Computed values

Task: estimate the rev-vdW-DF2 result for the band of the S-C stretch of CH2 bonded to C and S (one mode per cell) at the reacting site after the step EtSH → SEt* + H* (EtSH dissociates at a bond to H) on clean Cu(111) surface (slab model with a cell area of 0.9 nm²) (remark: not checked against measurements; the product may have lower forms).
Answer: integrated IR absorption intensity per cell, polarised along the surface normal 0.5 km/mol

Task: estimate the r2SCAN+rVV10 result for the band of the Si-O stretch of O bonded to Hf and Si (one mode per cell) at the reacting site after the step O-H* + SiMe3(NMe2) → O-SiMe3* + HNMe2 on a-HfO2 terminated by OH at an areal density of 6.7 nm⁻² (slab model with a cell area of 1.2 nm²) (remark: not checked against measurements; one small patch, and a learned potential made the glass; the product may have lower forms).
Answer: integrated IR absorption intensity per cell, polarised along the surface normal 240 km/mol

Task: estimate the PBEsol result for the band of the N-H stretch of weakly hydrogen-bonded NH2 bonded to Hf and Si (the lower in wavenumber of 2 such; one mode per cell) at the reacting site after the step N-H* + HfI4 → N-HfI3* + HI on β-Si3N4(0001) covered with NH2 (6.0 nm⁻²) and NH (6.0 nm⁻²) (slab model with a cell area of 1.5 nm²) (remark: not checked against measurements; the product may have lower forms).
Answer: integrated IR absorption intensity per cell, polarised along the surface normal 44 km/mol

Task: estimate the rev-vdW-DF2 result for the band of the antisymmetric N-C stretch of CH3 bonded to N (one mode per cell) at the reacting site after the step SiMe3(NMe2) → SiMe3* + NMe2* on clean Al(111) surface (slab model with a cell area of 1.1 nm²) (remark: not checked against measurements; the product may have lower forms).
Answer: integrated IR absorption intensity per cell, polarised along the surface normal 0.0 km/mol

Task: estimate the PBEsol result for the band of the Si-O stretch of OH bonded to Si (mixed with the symmetric N-C stretch of CH3 bonded to N; the higher in wavenumber of 2 such; 2 modes per cell) at the reacting site after the step O-H* + Mo(NMe2)4 → O-Mo(NMe2)3* + HNMe2 on α-cristobalite SiO2(101) slab bearing 4.9 single silanols (≡Si-OH) per square nanometer of surface (slab model with a cell area of 1.6 nm²) (remark: not checked against measurements; the product may have lower forms; rough, from few k-points).
Answer: in-plane infrared intensity Ix + Iy per cell 170 km/mol

Task: estimate the rev-vdW-DF2 result for the band of the C-H stretch of CH2 bonded to C and three Mo (the higher in wavenumber of 2 such; one mode per cell) at the reacting site after the step Et* → CH2=CH2* + H* (earlier: Et is adsorbed alone) on clean Mo(110) surface (slab model with a cell area of 1.1 nm²) (remark: not checked against measurements; the product may have lower forms).
Answer: integrated IR absorption intensity per cell, polarised along the surface normal 0.0 km/mol

Task: estimate the rev-vdW-DF2 result for the band of the Si-H stretch of SiH3 bonded to Si (2 modes per cell) at the reacting site after the step Si2H6(g) → Si2H5* + H* (at two bonded surface atoms (bare Si and bare Ge)) on otherwise hydrogen-covered silicon (110) face (slab model with a cell area of 1.3 nm²) (remark: not checked against measurements; the product may have lower forms).
Answer: integrated IR absorption intensity per cell, polarised along the surface normal 69 km/mol

Task: estimate the PBEsol result for the band of the antisymmetric deformation of CH3 bonded to N (the lower in wavenumber of 2 such; one mode per cell) at the reacting site after the step Hf(NMe2)4 → Hf(NMe2)3* + NMe2* on Ru(0001) surface with a (2×2) overlayer of O in hcp hollows at 0.25 ML coverage (slab model with a cell area of 1.0 nm²) (remark: not checked against measurements; the product may have lower forms).
Answer: integrated IR absorption intensity per cell, polarised along the surface normal 0.4 km/mol

Task: estimate the PBEsol result for the band of the antisymmetric Hf-Cl stretch of Cl bonded to Hf and Rh (one mode per cell) at the reacting site after the step HfCl4 → HfCl3* + Cl* on clean Rh(111) surface (slab model with a cell area of 1.0 nm²) (remark: not checked against measurements; the product may have lower forms).
Answer: integrated IR absorption intensity per cell, polarised along the surface normal 0.6 km/mol

Q: What does PBEsol give for the band of the antisymmetric deformation of CH3 bonded to Ga (4 modes per cell) at the reacting site before the step O-GaMe2* + H2O → O-GaMe(OH)* + CH4 (earlier: GaMe3 binds at O-H and loses Me as CH4) on a-InGaZnO4 terminated by OH at an areal density of 6.9 nm⁻² (slab model with a cell area of 1.2 nm²) (remark: not checked against measurements; one small patch, and a learned potential made the glass; noisy force constants; rough, from few k-points)?
A: The in-plane infrared intensity Ix + Iy per cell is 12 km/mol.

Q: What does r2SCAN+rVV10 give for the band of the Si-O stretch of O bonded to Al and Si (mixed with the Al-O stretch of O bonded to Al and Si; one mode per cell) at the reacting site after the step O-H* + SiMe3(NMe2) → O-SiMe3* + HNMe2 on AlN(10-10), with one OH on each top Al and one H on each top N (0.9 nm² cell) (remark: not checked against measurements; the product may have lower forms)?
A: The integrated IR absorption intensity per cell, polarised along the surface normal is 240 km/mol.

Q: What does PBEsol give for the band of the C-H stretch of CH2 bonded to C and N (the higher in wavenumber of 2 such; 2 modes per cell) at the reacting site after the step Si-H* + Hf(NEtMe)4 → Si-Hf(NEtMe)3* + HNEtMe on Si0.5Ge0.5(100)-(2×1), with one H on each dimer atom (1.2 nm² cell) (remark: not checked against measurements; one random arrangement of the alloy; the product may have lower forms)?
A: The integrated IR absorption intensity per cell, polarised along the surface normal is 2.1 km/mol.

Q: What does PBEsol give for the band of the Mo-O stretch of O bonded to Mo (one mode per cell) at the reacting site after the step MoO2Cl* → MoO2* + Cl* (earlier: MoO2Cl2 dissociates at its bond to Cl) on clean Ir(111) surface (slab model with a cell area of 1.0 nm²) (remark: not checked against measurements; the product may have lower forms)?
A: The integrated IR absorption intensity per cell, polarised along the surface normal is 80 km/mol.

Q: What does PBEsol give for the band of the rock of CH3 bonded to Si (the higher in wavenumber of 2 such; 2 modes per cell) at the reacting site after the step SiMe3(NMe2) → SiMe3* + NMe2* on hexagonal-phase La2O3(0001), bare (slab model with a cell area of 1.2 nm²) (remark: not checked against measurements; the product may have lower forms)?
A: The integrated IR absorption intensity per cell, polarised along the surface normal is 0.7 km/mol.

Q: What does r2SCAN+rVV10 give for the band of the rock of SH2 bonded to Zn (mixed with the wag of SH2 bonded to Zn; the lower in wavenumber of 2 such; 2 modes per cell) at the reacting site before the step S-H* + HfCl4 → S-HfCl3* + HCl on sphalerite-type ZnS(110) with a 2:1 mix of molecular and dissociated (SH + H) H2S, totaling one molecule per surface Zn (slab model with a cell area of 1.2 nm²) (remark: not checked against measurements)?
A: The integrated IR absorption intensity per cell, polarised along the surface normal is 3.4 km/mol.

Task: estimate the PBEsol result for the band of the Si-H stretch of SiH bonded to three C (the higher in wavenumber of 2 such; 2 modes per cell) beside the reacting site before the step SiH4(g) → SiH3* + H* (at two bonded surface atoms (bare Si and bare C)) on otherwise H-passivated (11-20) surface of 4H-SiC (slab model with a cell area of 1.1 nm²) (remark: not checked against measurements; rough, from few k-points).
Answer: in-plane infrared intensity Ix + Iy per cell 140 km/mol